| formula | symmetry | system | method | remark | vacuum work function [eV] | measured |
|---|---|---|---|---|---|---|
| HfTiSi<sub>4</sub> | F222, No. 22 | (110) face, 4.2-Å-thick slab | GGA-PBEsol | doubtful | 3.73 | - |
| B20 CoSi | P213 | (001) surface, 13.2 Å film | DFT-LDA | - | 4.77 | CoSi (P213): work function 4.87 eV (polycrystal) |
| VPBr | P6<sub>3</sub>mc, No. 186 | two-dimensional crystal, 3-layer-thick film | DFT-LDA | doubtful | 4.15 | - |
| Na<sub>2</sub>CoRuO<sub>4</sub> | C2/m, No. 12 | (010) face, 7.6-Å-thick slab | GGA-PBE | - | 3.39 | - |
| SnGeTe<sub>3</sub>Se | - | two-dimensional crystal | GGA-PBE | doubtful | 5.18 | - |
| W2MoSi6 | C222 | (001) surface, 13.2 Å film | GGA-PBEsol | - | 4.33 | - |
| CaNiGeH | P4/nmm, No. 129 | (100) face, 5.9-Å-thick slab | GGA-PBEsol | - | 3.31 | - |
| TiPd2Zn | P4/mmm | (110) surface, 4.6 Å film | GGA-PBEsol | - | 4.45 | - |
| Te-I | - | (10-11) face, 11.6-Å-thick slab | GGA-PBE | - | 5.18 | Te (P3121): work function 4.73 eV (approximate, photoelectric threshold) |
| PtPdGeSi | Pmc2<sub>1</sub>, No. 26 | (010) face, 18.5-Å-thick slab | vdW-DF-cx | - | 4.67 | - |
| PtPdSi<sub>2</sub> | Pmn2<sub>1</sub>, No. 31 | (100) face, 5.3-Å-thick slab | GGA-PBEsol | - | 4.75 | - |
| BiGeSbTe₄ | #160 | 2D form, 2-layer stack | GGA-PBE | doubtful | 5.23 | - |